Computed values

- monoclinic HfO2 [P21/c], Sc on Hf's site next to Si on Hf's site, charge -2, spin 1/2, about C1 symmetry, nucleus: Si with 3 O at 1.66 to 1.68 Å, part of the defect and with the most spin: PBEsol on HSE06 geometries spin-up minus spin-down electron count in the atom's Voronoi cell 0.565 electrons
- HfSiO4 [I41/amd], Cu_Hf center, charge -2, spin 1/2, about C2v symmetry, nucleus: Si with 4 O at 1.61 to 1.64 Å, 3.58 Å from the atom with the most spin, mean of 2 alike: DD-PBE0 on HSE06 geometries spin-up minus spin-down electron count in the atom's Voronoi cell 0.002 electrons
- Si, Te_Si-Ge_Si pair, charge +1, spin 1/2, about C3v symmetry, nucleus: Si with 4 Si at 2.35 to 2.36 Å, 3.61 Å from the atom with the most spin, mean of 3 alike: HSE (remark: probably depends on the cell's size; sensitive to the k-mesh) spin-up minus spin-down electron count in the atom's Voronoi cell 0.008 electrons, d-projected spin magnetization within the atom's PAW sphere 0.001 electrons
- 3C-SiC [F-43m], C on Si's site next to a vacancy of Si, 3C polytype, charge -1, spin 3/2, about Cs symmetry, nucleus: Si with 4 C at 1.83 to 1.91 Å, 5.13 Å from the atom with the most spin: PBEsol on HSE06 geometries spin-up minus spin-down electron count in the atom's Voronoi cell 0.011 electrons
- C [Fd-3m], Si_C-Be_C pair, charge -1, spin 1/2, about C3v symmetry, nucleus: Si with 3 C at 1.75 Å and 1 Be at 1.86 Å, part of the defect and with the most spin: HSE spin-up minus spin-down electron count in the atom's Voronoi cell 0.292 electrons, atomic s spin population ρ_s (PAW sphere) 0.067 electrons, N_p↑ − N_p↓ in the atom's PAW sphere 0.183 electrons, d-projected spin magnetization within the atom's PAW sphere 0.006 electrons
- rutile SnO2, N_O-N_O pair, charge -1, spin 1/2, about Cs symmetry, nucleus: Sn with 1 N at 2.02 Å and 5 O at 2.08 to 2.10 Å, 4.18 Å from the atom with the most spin, mean of 2 alike: r²SCAN on HSE06 geometries spin-up minus spin-down electron count in the atom's Voronoi cell 0.000 electrons
- hexagonal La2O3 [P-3m1], Hf on La's site next to Sr on La's site, charge +1, spin 1/2, about C1 symmetry, nucleus: La with 7 O at 2.34 to 2.77 Å, 2.67 Å from the atom with the most spin: r²SCAN on HSE06 geometries (remark: a lower, rearranged state exists) spin-up minus spin-down electron count in the atom's Voronoi cell -0.004 electrons
- HfZrO4 [Pc], Mn on Hf's site, polar orthorhombic phase, Hf and Zr in alternate (001) planes, charge +1, spin 2, about C1 symmetry, nucleus: Zr with 7 O at 2.02 to 2.33 Å, 3.28 Å from the atom with the most spin: HSE (remark: a state with opposed spins is lower; the ground state is unsure) spin-up minus spin-down electron count in the atom's Voronoi cell 0.004 electrons, atomic s spin population ρ_s (PAW sphere) 0.002 electrons, N_p↑ − N_p↓ in the atom's PAW sphere 0.001 electrons, d-projected spin magnetization within the atom's PAW sphere 0.002 electrons
- rutile (TiO2), Ag_Ti center, charge -2, spin 1/2, about C2h symmetry, nucleus: Ag with 6 O at 2.10 to 2.30 Å, part of the defect and with the most spin: HSE spin-up minus spin-down electron count in the atom's Voronoi cell 0.539 electrons, atomic s spin population ρ_s (PAW sphere) -0.002 electrons, N_p↑ − N_p↓ in the atom's PAW sphere -0.004 electrons, d-projected spin magnetization within the atom's PAW sphere 0.552 electrons
- monoclinic ZrO2 [P21/c], Al_Zr-Al_Zr pair, charge -1, spin 1/2, about C1 symmetry, nucleus: Zr with 7 O at 2.09 to 2.25 Å, 3.42 Å from the atom with the most spin: PBEsol on HSE06 geometries (remark: this charge is never the stable one) spin-up minus spin-down electron count in the atom's Voronoi cell -0.002 electrons
- zinc-blende GaP [F-43m], Li on Ga's site, charge -1, spin 1/2, about C3v symmetry, nucleus: Ga with 4 P at 2.31 to 2.38 Å, 4.6 Å from the atom with the most spin, mean of 6 alike: HSE spin-up minus spin-down electron count in the atom's Voronoi cell -0.001 electrons
- α-Al2O3, H_i-Zr_Al pair, charge -1, spin 1/2, about C1 symmetry, nucleus: Zr with 1 H at 1.77 Å and 6 O at 2.07 to 2.22 Å, part of the defect and with the most spin: DD-PBE0 on HSE06 geometries spin-up minus spin-down electron count in the atom's Voronoi cell 0.659 electrons